Relaxed structures from a DFT study of interstitial H at the P core of the Lomer edge dislocation in InP (F-43m)

They can include metastable forms and reference structures, such as a clean host or a free molecule. Learned potentials proposed many of the starting structures, and made any amorphous part.

The defect in the dipole's cell (HIn280P280, net moment 1 μB), relaxed in r2SCAN:
561
Lattice="20.6708 -20.9767 -2.0937 20.6722 20.9767 2.0832 0 0 16.707" pbc="T T T"
In 20.69 -18.757 -0.01
P 22.851 -17.252 -0.007
P 18.721 -17.2 -0.008
In 21.264 -12.761 -0.002
In 25.393 -12.799 -0.007
In 17.209 -12.639 -0.002
In 13.129 -12.447 -0.004
P 23.348 -11.253 -0.005
P 27.549 -11.345 -0.006
P 19.282 -11.19 -0.003
P 11.02 -11.091 -0.001
P 15.229 -11.094 -0.003
In 8.937 -6.932 0.004
In 13.103 -6.932 0.003
In 17.189 -6.825 -0.006
In 21.205 -6.729 -0.007
In 25.356 -6.727 -0.005
In 29.562 -6.676 0.009
In 33.821 -6.676 0.008
P 11.019 -5.566 0.025
P 6.935 -5.426 -0.001
P 15.104 -5.426 -0.003
P 19.122 -5.219 -0.005
P 23.236 -5.212 -0.01
P 27.412 -5.173 -0.009
P 35.971 -5.173 -0.011
In 9.651 -1.196 0.035
In 12.388 -1.196 0.036
In 1.553 -0.754 -0.002
In 5.712 -0.835 0.005
In 16.327 -0.835 0.002
In 20.487 -0.754 -0.007
In 24.707 -0.722 -0.015
In 38.676 -0.722 -0.019
In 28.954 -0.629 -0.002
In 34.429 -0.629 -0.004
P 31.691 -5.144 0.058
P 20.22 -20.199 2.083
In 23.114 -15.779 2.082
In 18.997 -15.742 2.083
P 25.272 -14.31 2.08
P 21.104 -14.241 2.083
P 17.117 -14.073 2.084
In 23.364 -9.75 2.082
In 27.538 -9.802 2.087
In 11.02 -9.691 2.087
In 15.222 -9.696 2.087
In 19.298 -9.742 2.083
P 8.915 -8.328 2.093
P 13.124 -8.327 2.091
P 17.268 -8.244 2.084
P 21.315 -8.207 2.082
P 25.45 -8.249 2.082
P 29.611 -8.223 2.094
In 11.02 -4.129 2.093
In 7.052 -4.009 2.089
In 14.987 -4.009 2.088
In 18.905 -3.756 2.084
In 23.024 -3.727 2.08
In 27.264 -3.658 2.079
In 36.119 -3.659 2.077
In 31.692 -3.511 2.084
P 9.071 -2.579 2.093
P 12.969 -2.58 2.094
P 5.248 -2.272 2.089
P 16.791 -2.272 2.086
P 20.885 -2.211 2.082
P 25.052 -2.195 2.079
P 38.33 -2.195 2.075
P 29.363 -2.11 2.081
P 34.02 -2.11 2.079
In 8.501 2.024 2.092
In 13.539 2.024 2.09
In 4.202 2.192 2.088
In 17.838 2.192 2.084
In 22.021 2.219 2.078
In 26.11 2.251 2.067
In 37.274 2.251 2.063
In 29.915 2.767 2.083
In 33.469 2.767 2.083
P 11.02 3.217 2.086
P 6.455 3.619 2.086
P 15.586 3.618 2.084
P 19.86 3.724 2.082
P 23.991 3.776 2.08
P 27.808 4.081 2.081
P 35.576 4.081 2.079
P 31.692 4.48 2.078
In 8.941 8.019 2.088
In 13.1 8.019 2.087
In 17.318 8.177 2.084
In 21.449 8.215 2.087
In 25.502 8.338 2.084
In 29.583 8.53 2.08
P 11.021 9.609 2.087
P 15.163 9.631 2.085
P 19.364 9.723 2.085
P 23.43 9.787 2.083
P 27.482 9.882 2.082
In 17.356 14.25 2.086
In 21.507 14.248 2.082
In 25.522 14.151 2.081
P 19.475 15.765 2.079
P 23.589 15.757 2.082
In 20.69 -18.757 4.176
P 22.851 -17.252 4.172
P 18.721 -17.2 4.173
In 21.262 -12.762 4.167
In 25.389 -12.805 4.17
In 17.212 -12.641 4.171
In 13.129 -12.448 4.175
P 27.545 -11.356 4.169
P 23.347 -11.254 4.169
P 19.282 -11.189 4.17
P 11.02 -11.093 4.174
P 15.232 -11.099 4.173
In 8.944 -6.917 4.175
In 13.096 -6.917 4.174
In 17.192 -6.825 4.173
In 21.207 -6.73 4.171
In 25.359 -6.728 4.17
In 29.579 -6.651 4.169
In 33.804 -6.651 4.168
P 11.02 -5.541 4.174
P 6.93 -5.428 4.175
P 15.11 -5.428 4.174
P 19.127 -5.22 4.172
P 23.241 -5.213 4.171
P 27.416 -5.171 4.169
P 35.967 -5.171 4.168
P 31.692 -5.064 4.169
In 9.65 -1.213 4.174
In 12.389 -1.212 4.174
In 1.554 -0.757 4.176
In 5.714 -0.834 4.176
In 16.325 -0.834 4.172
In 20.486 -0.757 4.172
In 24.697 -0.727 4.171
In 38.686 -0.727 4.167
In 28.965 -0.644 4.169
In 34.419 -0.644 4.168
P 7.931 0.624 4.175
P 14.108 0.624 4.173
P 3.745 0.745 4.176
P 18.295 0.745 4.172
P 22.491 0.777 4.171
P 26.704 0.842 4.17
P 36.679 0.842 4.167
P 30.575 1.382 4.169
P 32.809 1.382 4.169
In 11.02 4.816 4.173
In 6.648 5.113 4.175
In 15.393 5.113 4.172
In 19.598 5.197 4.171
In 23.715 5.235 4.17
In 27.694 5.511 4.169
In 35.69 5.511 4.168
In 31.692 5.83 4.169
P 8.916 6.447 4.173
P 13.124 6.447 4.172
P 17.439 6.667 4.171
P 21.608 6.735 4.171
P 25.595 6.903 4.169
P 29.587 7.141 4.169
P 33.797 7.141 4.168
In 11.021 11.168 4.177
In 15.174 11.175 4.179
In 19.348 11.226 4.173
In 23.414 11.235 4.17
In 27.49 11.28 4.172
P 17.262 12.727 4.173
P 25.444 12.732 4.17
P 13.101 12.753 4.186
P 21.397 12.769 4.171
In 19.687 17.249 4.17
In 23.806 17.221 4.171
P 21.827 18.766 4.17
P 29.611 -8.223 6.244
P 20.22 -20.197 6.267
In 23.122 -15.776 6.259
In 19.013 -15.726 6.254
P 25.281 -14.31 6.261
P 21.118 -14.231 6.255
P 17.122 -14.069 6.258
In 23.363 -9.751 6.257
In 27.539 -9.802 6.252
In 11.02 -9.693 6.262
In 15.223 -9.698 6.26
In 19.297 -9.745 6.261
P 8.915 -8.33 6.257
P 13.125 -8.329 6.256
P 25.449 -8.25 6.257
P 17.268 -8.246 6.262
P 21.313 -8.209 6.26
In 11.02 -4.128 6.255
In 7.052 -4.008 6.261
In 14.987 -4.008 6.259
In 18.905 -3.756 6.26
In 23.025 -3.727 6.262
In 27.264 -3.658 6.26
In 36.119 -3.659 6.259
In 31.692 -3.512 6.253
P 9.07 -2.579 6.255
P 12.969 -2.58 6.255
P 5.248 -2.272 6.262
P 16.791 -2.272 6.259
P 20.885 -2.211 6.261
P 25.053 -2.195 6.262
P 38.33 -2.195 6.259
P 29.363 -2.11 6.258
P 34.02 -2.11 6.257
In 8.501 2.024 6.257
In 13.539 2.024 6.256
In 4.202 2.192 6.263
In 17.839 2.192 6.259
In 22.021 2.219 6.264
In 26.109 2.251 6.274
In 37.274 2.251 6.271
In 29.915 2.767 6.255
In 33.469 2.767 6.254
P 11.02 3.217 6.261
P 6.454 3.619 6.263
P 15.586 3.618 6.261
P 19.86 3.725 6.261
P 23.991 3.776 6.261
P 27.808 4.081 6.258
P 35.576 4.081 6.257
P 31.692 4.481 6.26
In 8.94 8.014 6.261
In 13.101 8.014 6.26
In 17.323 8.172 6.261
In 21.45 8.215 6.256
In 25.5 8.335 6.256
In 29.583 8.529 6.259
P 11.021 9.603 6.262
P 15.167 9.621 6.261
P 19.365 9.722 6.259
P 23.43 9.788 6.257
P 27.48 9.878 6.258
In 17.353 14.248 6.261
In 21.505 14.246 6.26
In 25.52 14.152 6.259
P 19.471 15.763 6.26
P 23.585 15.757 6.259
P 18.758 -17.171 8.342
P 22.872 -17.247 8.348
In 21.266 -12.76 8.346
In 25.395 -12.797 8.347
P 23.35 -11.251 8.346
P 27.551 -11.344 8.346
P 19.282 -11.192 8.349
P 11.02 -11.094 8.349
P 15.231 -11.097 8.349
In 8.937 -6.933 8.344
In 13.103 -6.932 8.343
In 21.205 -6.73 8.349
In 25.356 -6.728 8.345
In 29.562 -6.677 8.329
In 33.821 -6.677 8.328
P 11.019 -5.567 8.322
P 15.105 -5.427 8.349
P 19.123 -5.219 8.349
P 27.411 -5.174 8.348
P 35.971 -5.174 8.347
P 31.691 -5.144 8.28
In 9.652 -1.194 8.312
In 12.389 -1.195 8.312
In 5.712 -0.835 8.346
In 16.328 -0.834 8.342
In 28.954 -0.629 8.341
In 34.429 -0.629 8.34
P 7.928 0.629 8.349
P 14.112 0.629 8.347
P 18.293 0.748 8.349
P 30.575 1.382 8.342
P 32.808 1.383 8.342
In 11.02 4.823 8.341
In 19.59 5.201 8.348
In 23.7 5.25 8.342
In 27.688 5.515 8.347
In 35.696 5.515 8.346
P 13.122 6.45 8.35
P 21.594 6.745 8.344
P 25.59 6.908 8.344
P 29.587 7.139 8.346
P 33.797 7.139 8.345
In 11.021 11.168 8.347
In 15.173 11.175 8.344
In 19.349 11.225 8.347
In 23.415 11.231 8.348
In 27.489 11.278 8.345
P 17.263 12.726 8.348
P 25.444 12.731 8.348
P 13.101 12.753 8.337
P 21.398 12.768 8.349
In 23.806 17.221 8.347
P 21.827 18.766 8.349
In 20.709 -18.748 8.355
In 17.21 -12.644 8.351
In 13.13 -12.449 8.351
In 17.19 -6.826 8.35
P 6.935 -5.427 8.35
P 23.236 -5.213 8.352
In 1.553 -0.754 8.354
In 20.487 -0.754 8.35
In 24.707 -0.722 8.356
In 38.676 -0.722 8.353
P 3.747 0.748 8.354
P 22.491 0.78 8.355
P 26.699 0.862 8.38
P 36.685 0.863 8.377
In 6.656 5.109 8.353
In 15.385 5.109 8.351
In 31.692 5.825 8.357
P 8.918 6.45 8.351
P 17.43 6.666 8.351
In 19.687 17.249 8.351
In 31.691 -3.616 10.345
P 29.409 -2.213 10.334
P 33.973 -2.213 10.333
P 20.252 -20.196 10.437
In 23.128 -15.773 10.436
In 19.02 -15.722 10.437
P 25.286 -14.305 10.435
P 21.124 -14.228 10.436
P 17.118 -14.076 10.438
In 23.365 -9.75 10.436
In 27.544 -9.794 10.435
In 11.02 -9.696 10.438
In 15.221 -9.698 10.438
In 19.297 -9.747 10.438
P 8.917 -8.327 10.437
P 13.122 -8.327 10.436
P 17.268 -8.247 10.438
P 21.313 -8.21 10.437
P 25.45 -8.248 10.435
P 29.616 -8.21 10.433
In 11.02 -4.194 10.413
In 7.043 -4.016 10.441
In 14.997 -4.016 10.44
In 18.899 -3.757 10.437
In 23.024 -3.72 10.441
In 27.245 -3.654 10.443
In 36.137 -3.654 10.442
P 9.1 -2.604 10.383
P 12.94 -2.605 10.383
P 5.259 -2.264 10.442
P 16.781 -2.264 10.438
P 20.875 -2.21 10.439
P 38.337 -2.186 10.447
In 8.525 2.023 10.427
In 13.516 2.023 10.426
In 4.22 2.196 10.437
In 17.821 2.196 10.433
In 22.002 2.229 10.444
In 29.884 2.768 10.415
In 33.5 2.767 10.414
P 11.02 3.228 10.434
P 6.475 3.613 10.444
P 15.566 3.613 10.442
P 19.84 3.729 10.437
P 23.954 3.804 10.43
P 27.78 4.082 10.427
P 35.604 4.082 10.426
P 31.692 4.458 10.436
In 8.942 8.02 10.438
In 13.099 8.02 10.437
In 17.317 8.179 10.437
In 21.446 8.217 10.435
In 25.502 8.332 10.437
In 29.582 8.528 10.435
P 11.021 9.61 10.438
P 15.161 9.632 10.438
P 19.362 9.725 10.436
P 23.43 9.785 10.435
P 27.481 9.879 10.435
In 17.357 14.249 10.436
In 21.507 14.247 10.438
In 25.522 14.151 10.436
P 19.475 15.764 10.441
P 23.589 15.757 10.436
P 25.046 -2.187 10.45
In 26.051 2.266 10.518
In 37.335 2.267 10.514
In 20.71 -18.747 12.518
P 18.758 -17.171 12.532
P 22.872 -17.247 12.525
In 21.266 -12.76 12.527
In 25.396 -12.797 12.524
In 17.21 -12.645 12.524
In 13.129 -12.449 12.526
P 23.35 -11.251 12.525
P 27.551 -11.344 12.524
P 19.281 -11.192 12.526
P 11.02 -11.093 12.527
P 15.231 -11.098 12.526
In 8.942 -6.932 12.528
In 13.097 -6.932 12.526
In 17.191 -6.827 12.526
In 21.204 -6.731 12.525
In 25.358 -6.727 12.524
In 29.589 -6.654 12.523
In 33.794 -6.654 12.522
P 11.019 -5.551 12.527
P 6.938 -5.428 12.528
P 15.102 -5.428 12.527
P 19.122 -5.219 12.525
P 23.236 -5.215 12.524
P 27.417 -5.175 12.523
P 35.965 -5.175 12.521
P 31.691 -5.075 12.522
H 31.689 -1.551 12.522
In 9.536 -1.365 12.527
In 12.503 -1.365 12.527
In 29.817 -0.991 12.523
In 33.558 -0.995 12.522
In 1.576 -0.752 12.53
In 5.731 -0.831 12.529
In 16.309 -0.831 12.526
In 20.465 -0.752 12.525
In 24.736 -0.654 12.524
In 38.648 -0.653 12.52
P 7.997 0.616 12.528
P 14.043 0.616 12.527
P 3.774 0.754 12.53
P 18.266 0.754 12.526
P 22.46 0.78 12.525
P 26.73 0.87 12.524
P 36.655 0.873 12.521
P 30.575 1.439 12.522
P 32.808 1.438 12.522
In 11.02 4.825 12.528
In 6.659 5.115 12.529
In 15.382 5.115 12.527
In 19.584 5.204 12.525
In 23.692 5.253 12.524
In 27.696 5.506 12.523
In 35.688 5.506 12.521
In 31.692 5.819 12.522
P 8.921 6.455 12.528
P 13.12 6.455 12.527
P 17.426 6.671 12.526
P 21.588 6.748 12.525
P 25.594 6.901 12.524
P 29.59 7.137 12.522
P 33.794 7.137 12.521
In 11.021 11.175 12.525
In 15.168 11.183 12.527
In 19.347 11.226 12.526
In 23.415 11.23 12.524
In 27.491 11.278 12.523
P 17.262 12.728 12.526
P 25.444 12.73 12.524
P 13.096 12.767 12.526
P 21.399 12.766 12.525
In 23.813 17.22 12.524
In 19.688 17.257 12.53
P 21.837 18.767 12.527
In 26.051 2.266 14.531
In 37.334 2.268 14.527
P 20.22 -20.197 14.606
In 23.124 -15.775 14.614
In 19.013 -15.725 14.62
P 25.283 -14.308 14.611
P 21.119 -14.231 14.618
P 17.121 -14.068 14.618
In 27.544 -9.794 14.612
In 11.02 -9.695 14.616
In 15.221 -9.697 14.614
In 19.297 -9.747 14.614
In 23.365 -9.75 14.614
P 8.918 -8.326 14.618
P 13.122 -8.326 14.617
P 17.267 -8.246 14.614
P 21.312 -8.21 14.613
P 25.45 -8.248 14.613
P 29.615 -8.21 14.613
In 11.02 -4.194 14.641
In 7.043 -4.016 14.615
In 14.997 -4.015 14.613
In 18.899 -3.757 14.614
In 23.024 -3.719 14.608
In 27.246 -3.654 14.603
In 36.137 -3.654 14.601
P 5.259 -2.264 14.616
P 16.78 -2.264 14.613
P 20.874 -2.21 14.611
P 25.046 -2.187 14.598
P 38.337 -2.186 14.594
In 8.525 2.024 14.629
In 13.515 2.023 14.628
In 4.22 2.196 14.623
In 17.82 2.196 14.618
In 22.002 2.229 14.606
In 29.884 2.769 14.63
In 33.5 2.767 14.63
P 11.02 3.229 14.622
P 6.475 3.614 14.613
P 15.565 3.613 14.611
P 19.839 3.729 14.614
P 23.954 3.804 14.62
P 27.78 4.082 14.619
P 35.604 4.082 14.618
P 31.693 4.459 14.608
In 8.944 8.022 14.618
In 13.097 8.022 14.617
In 17.316 8.18 14.615
In 21.446 8.217 14.615
In 25.502 8.331 14.61
In 29.583 8.527 14.61
P 11.021 9.614 14.617
P 15.161 9.633 14.616
P 19.362 9.725 14.615
P 23.43 9.784 14.613
P 27.481 9.879 14.611
In 25.521 14.15 14.612
In 17.355 14.249 14.615
In 21.508 14.245 14.613
P 19.476 15.762 14.614
P 23.59 15.758 14.613
In 31.691 -3.616 14.699
P 9.099 -2.604 14.671
P 12.94 -2.604 14.671
P 29.409 -2.213 14.711
P 33.973 -2.213 14.711
P 7.928 0.629 16.708
P 14.111 0.629 16.706
P 3.747 0.747 16.705
P 18.292 0.747 16.701
P 22.491 0.779 16.694
P 26.699 0.862 16.667
P 36.685 0.863 16.663
P 30.575 1.383 16.702
P 32.808 1.383 16.702
In 11.02 4.824 16.714
In 6.657 5.111 16.705
In 15.384 5.111 16.702
In 19.588 5.202 16.703
In 23.7 5.251 16.707
In 27.688 5.515 16.699
In 35.696 5.515 16.697
In 31.692 5.825 16.688
P 8.919 6.453 16.706
P 13.122 6.453 16.705
P 17.429 6.669 16.702
P 21.594 6.745 16.706
P 25.59 6.908 16.704
P 29.588 7.139 16.7
P 33.796 7.14 16.699
In 11.021 11.175 16.708
In 15.168 11.183 16.704
In 19.347 11.226 16.704
In 23.415 11.23 16.7
In 27.491 11.279 16.699
P 17.262 12.729 16.704
P 25.445 12.731 16.7
P 13.096 12.766 16.706
P 21.399 12.767 16.702
In 23.812 17.22 16.701
In 19.688 17.258 16.697
P 21.837 18.767 16.699
